First-principles data

[r²SCAN+rVV10] Ir(111) clean surface, reaction Me* + H* → CH4 (ligand's removal by adsorbed hydrogen; following CH4 → Me* + H*), periodic surface cell, 1.02 nm² (remark: not checked against measurements): activation barrier = 0.68 eV, reverse barrier (from the adsorbed products) = 0.61 eV
[HSE06-D3(BJ)//r²SCAN+rVV10] β-Si3N4(0001) with 6.0 NH2 and 6.0 NH per nm², etch step (*N)2(*NH)SiF + H2O(g) → (*N)2SiF(OH)···*NH2 (H2O adding across the Si-N back bond (to *NH); biaxially strained by +2%), 1.56 nm² cell (remark: r2SCAN+rVV10 missed its lab check on barriers): activation barrier (from the adsorbed state) = 1.64 eV, transition-state energy (relative to the separated reactants) = 1.23 eV, reverse barrier = 0.62 eV
[HSE06-D3(BJ)//r²SCAN+rVV10] hydroxylated α-cristobalite SiO₂(101) with 4.9 single silanols per nm², reaction O-MoCl4* + N2H4 → O-MoCl3(NHNH2)* + HCl (co-reactant's ligand exchange; following O-H* + MoCl5 → O-MoCl4* + HCl; the grafted Mo is bonded to one O of the surface), periodic surface cell, 1.63 nm² (remark: r2SCAN+rVV10 missed its lab check on barriers; a lower path may exist): activation barrier (from the adsorbed state) = 1.45 eV, transition-state energy (relative to the separated reactants) = -0.22 eV, reverse barrier (from the adsorbed products) = 0.64 eV
[rev-vdW-DF2//r²SCAN+rVV10] AlN(0001) with three NH₂ and one NH₃ per four surface Al atoms, reaction N-H* + HfCpCl3 → N-Hf(C5H5)Cl2* + HCl (HfCpCl3 = trichloro(cyclopentadienyl)hafnium), simulation cell cross-section 1.00 nm² (remark: r2SCAN+rVV10 missed its lab check on barriers; the polar slab has an unscreened field): activation barrier (from the adsorbed state) = 1.11 eV, transition-state energy (relative to the separated reactants) = 0.55 eV
[optB88-vdW//r²SCAN+rVV10] amorphous Ta₂O₅ with 4.7 OH per 100 Å² of surface, reaction pyridine → C5H5N(H)* (in which the surface's O-H bond parts, with what it took from the surface in brackets), simulation cell cross-section 1.27 nm² (remark: r2SCAN+rVV10 missed its lab check on barriers; from a constrained structure, not a true saddle; one patch of a glass that a learned potential made; the slab has a lower form): activation barrier (from the adsorbed state) = 0.26 eV, transition-state energy (relative to the separated reactants) = -1.25 eV
[ωB97M-V//r²SCAN+rVV10] half-OH, half-H terminated Si(100)-(2×1) surface (one of each per dimer, every OH on the same side of the row), etch step (*Si)2(*SiH)Si(OH) + HF(g) → (*Si)2SiF(OH) + *SiH2 (HF breaking the Si-Si dimer bond), 1.18 nm^2 surface supercell (remark: r2SCAN+rVV10 missed its lab check on barriers; a higher saddle may lie on the way; a lower path may exist): activation barrier (from the adsorbed state) = 2.02 eV, transition-state energy (relative to the separated reactants) = 1.36 eV, reverse barrier = 2.94 eV
[r²SCAN+rVV10] bare TiN(100) surface, reaction HfCp2Cl2 → Hf(C5H5)2Cl* + Cl* (HfCp2Cl2 = dichlorobis(cyclopentadienyl)hafnium), simulation cell cross-section 1.16 nm² (remark: this method missed its lab check on barriers): activation barrier (from the adsorbed state) = 0.46 eV, transition-state energy (relative to the separated reactants) = -0.86 eV
[r²SCAN+rVV10] H-passivated 4H-SiC(0001), reaction SiH3(g) + H* → SiH4(g) (abstraction by a radical) at a surface Si atom, periodic surface cell, 0.98 nm² (remark: this method missed its lab check on barriers; a barrierless path may exist): activation barrier (from the adsorbed state) = 0.17 eV, transition-state energy (relative to the separated reactants) = 0.03 eV, reverse barrier (from the adsorbed products) = 0.22 eV, overall barrier (largest rise from any state to a later one, desorption included) = 0.17 eV
[r²SCAN+rVV10] hydroxylated monoclinic HfO2(-111), with 2.3 terminal OH and 2.3 bridging OH per nm², reaction O-H* + O-Hf(OMe)3* → (O)2Hf(OMe)2* + MeOH (later ligand exchange; following O-H* + Hf(OMe)4 → O-Hf(OMe)3* + MeOH; the grafted Hf is bonded to two O of the surface), 1.31 nm² cell (remark: this method missed its lab check on barriers): activation barrier = 1.83 eV, reverse barrier (from the adsorbed products) = 0.01 eV, overall barrier (largest rise from any state to a later one, desorption included) = 3.51 eV
[rev-vdW-DF2 on r²SCAN+rVV10 geometries] amorphous Hf2Si2O5N2, reaction Hf-O + H2O → Hf-OH + H-O of one molecule with one Hf-O bond, at one 2.11 Å bond picked as typical, with the attacked Hf bonded to 4 O and 2 N, and the leaving O to 1 Si and 2 Hf at angles of 97° and 100° to the bond (remark: barely checked against measurements; a learned potential made the glass; other bonds change too; probably about 0.2 eV too low, to judge by coupled cluster on molecules; the search is unsure in glasses with a metal; includes the molecule's move from another atom, where it may react more easily; the attacked bond doesn't fully break; a higher saddle may lie on the way): activation barrier (from the molecule's lowest state beside the bond) = 1.63 eV
[ωB97M-V//r²SCAN+rVV10] amorphous TiO₂ with 4.1 OH per 100 Å² of surface, reaction Hf(OiPr)4 → Hf(OiPr)3* + OiPr* (Hf(OiPr)4 = tetraisopropoxohafnium), simulation cell cross-section 1.46 nm² (remark: r2SCAN+rVV10 missed its lab check on barriers; a lower path may exist; one patch of a glass that a learned potential made): activation barrier (from the adsorbed state) = 0.87 eV, transition-state energy (relative to the separated reactants) = -2.23 eV
[optB88-vdW//r²SCAN+rVV10] clean W(110) surface, reaction C5HF6O2* + H2 → Hhfac + H* at a full inhibitor layer of hexafluoroacetylacetone (enol) (bound by Hhfac → C5HO2F6* + ½ H2; 2.0 per nm²), simulation cell cross-section 1.48 nm² (remark: r2SCAN+rVV10 missed its lab check on layers' densities and losses; the adsorbed molecule has a nearly broken bond): activation barrier (from the adsorbed state) = 1.26 eV
[RPBE//r²SCAN+rVV10] hydroxylated rutile SnO2(110), with 4.7 terminal OH and 4.7 bridging OH per nm², reaction O-H* + O-GaMe2* → (O)2GaMe* + CH4 (later ligand exchange; following O-H* + GaMe3 → O-GaMe2* + CH4; the grafted Ga is bonded to one O and one OH of the surface), 1.29 nm² cell (remark: r2SCAN+rVV10 missed its lab check on barriers; other bonds change too; sensitive to the slab's thickness): activation barrier = 1.23 eV, reverse barrier (from the adsorbed products) = 0.74 eV
[optB88-vdW//r²SCAN+rVV10] amorphous Al₂O₃ with 7.2 OH per 100 Å² of surface, reaction [C2H5O]* + Mo(PhEt)2 → [C2H5O]Mo(PhEt)* + PhEt (Mo(PhEt)2 = bis(ethylbenzene)molybdenum) at a full inhibitor layer of ethanol (bound by EtOH + OH* → C2H5O* + H2O; 5.4 per nm²), less one molecule per cell,, simulation cell cross-section 1.11 nm² (remark: not checked against measurements; crowded by its periodic images; from a constrained structure, not a true saddle; one patch of a glass that a learned potential made; the slab has a lower form; the top may be a constrained point on the way into the layer): activation barrier (from the adsorbed state) = 3.10 eV
[rev-vdW-DF2//r²SCAN+rVV10] otherwise Cl-saturated Ge(001)(2×1), reaction SiH3CH3(g) → SiH2CH3* + H* (dissociative adsorption) at the two atoms of one dimer (bare Ge and bare Ge), periodic surface cell, 2.56 nm² (remark: r2SCAN+rVV10 missed its lab check on barriers): activation barrier (from the adsorbed state) = 0.87 eV, transition-state energy (relative to the separated reactants) = 0.05 eV, reverse barrier = 1.45 eV
[optB88-vdW//r²SCAN+rVV10] bare C54 TiSi₂(001) surface, reaction Mo(MeCp)(CO)2(NO) → O* + C8H7MoNO2* (Mo(MeCp)(CO)2(NO) = dicarbonyl(methylcyclopentadienyl)(nitrosyl)molybdenum), simulation cell cross-section 1.57 nm² (remark: r2SCAN+rVV10 missed its lab check on barriers; other bonds change too; the adsorbed molecule has a nearly broken bond; the slab has a lower form): activation barrier (from the adsorbed state) = 0.09 eV
[r²SCAN+rVV10] clean Mo(110) surface, reaction Mo(NMe2)4 → Mo(NMe2)3* + NMe2* (Mo(NMe2)4 = tetrakis(dimethylamido)molybdenum), simulation cell cross-section 1.12 nm² (remark: this method missed its lab check on barriers; a higher saddle may lie on the way; other bonds change too; the adsorbed molecule has a nearly broken bond): activation barrier (from the adsorbed state) = 0.05 eV
[RPBE//r²SCAN+rVV10] clean Co(0001) surface, reaction C6H6N* + H2O → aniline + OH* at a full inhibitor layer of aniline (bound by aniline → C6H6N* + ½ H2; 2.0 per nm²), simulation cell cross-section 1.47 nm² (remark: r2SCAN+rVV10 missed its lab check on layers' densities and losses; an unconfirmed saddle; includes a rearrangement of the surface; the reference surface isn't in its lowest form; the saddle covers only part of the step; the top comes before the co-reactant splits): activation barrier (from the adsorbed state) = 0.05 eV
[rev-vdW-DF2//r²SCAN+rVV10] Rh(111) clean surface, reaction Cu(acac)2 → Cu(acac)* + acac* (dissociative adsorption), periodic surface cell, 0.99 nm² (remark: r2SCAN+rVV10 missed its lab check on barriers; a higher saddle may lie on the way; crowded by its periodic images; its electronic state is in doubt; r2SCAN+rVV10's magnetism here may be an artefact; the saddle covers only a later part of the step): activation barrier (from the start of the path) = 0.48 eV, transition-state energy (relative to the separated reactants) = -2.32 eV, reverse barrier = 0.64 eV, overall barrier (largest rise from any state to a later one) = 0.48 eV
[rev-vdW-DF2//r²SCAN+rVV10] clean Pt(111) surface, reaction Mo(cht)(CO)3 → C10H7MoO3* + H* (by C-H scission; Mo(cht)(CO)3 = tricarbonyl(cycloheptatriene)molybdenum), simulation cell cross-section 1.07 nm² (remark: r2SCAN+rVV10 missed its lab check on barriers; a lower, reacted state exists; crowded by its periodic images; its electronic state is in doubt; the adsorbed molecule has a nearly broken bond): activation barrier (from the adsorbed state) = 1.16 eV
[r²SCAN on r²SCAN+rVV10 geometries] Si₄₆N₃₂C₂₆H₂₈ model of a-SiCN:H at 21 at% H, reaction Si-N + H2O → Si-OH + H-N of one molecule with one Si-N bond, for the bond with the lowest-lying transition state identified (remark: barely checked against measurements; the glass is a bond-switching model; this glass's gap and easiest reactions may be those of defects; probably about 0.2 eV too low, to judge by coupled cluster on molecules): activation barrier (from the molecule's lowest state beside the bond) = 0.45 eV
[r²SCAN+rVV10] otherwise H-saturated Si(001)(2×1), reaction SiH2Cl* + H* → SiH2* + HCl(g) (elimination from an adsorbed fragment; the group's Cl leaves with the other site's H) at the two atoms of one dimer (Ge-SiH2Cl and Ge-H), periodic surface cell, 2.36 nm² (remark: not checked against measurements; a lower path may exist): activation barrier (from the start of the path) = 2.89 eV
[ωB97M-V//r²SCAN+rVV10] hydroxylated bixbyite In2O3(111), with 3.4 bridging OH per nm², reaction O-H* + O-InMe2* → (O)2InMe* + CH4 (later ligand exchange; following O-H* + InMe3 → O-InMe2* + CH4; the grafted In is bonded to one O and one OH of the surface), 1.78 nm² cell (remark: r2SCAN+rVV10 missed its lab check on barriers; a lower path may exist): activation barrier = 1.69 eV, reverse barrier (from an intermediate) = 1.13 eV
[HSE06-D3(BJ)//r²SCAN+rVV10] clean amorphous InGaZnO₄ surface, etch step CH3F(g) → CH3 (on 1 O) + F (on 1 In and 1 Zn) (CH3F breaking its C-F bond), 1.16 nm^2 surface supercell (remark: not checked against measurements; one patch of a glass that a learned potential made): activation barrier (from the adsorbed state) = 2.00 eV, transition-state energy (relative to the separated reactants) = 1.26 eV, reverse barrier = 1.66 eV
[optB88-vdW//r²SCAN+rVV10] bare Ru(0001), reaction RuO4 → RuO4* (between the inhibitors) at a full inhibitor layer of butanal (bound by butanal → C4H7O* + ½ H2; 3.8 per nm²), 1.57 nm² cell (remark: not checked against measurements; the adsorbed precursor is ionized, so this holds only at about one per cell; the inhibitors move aside, over an unknown barrier; the top may be a constrained point on the way into the layer): activation barrier (from the adsorbed state) = 0.62 eV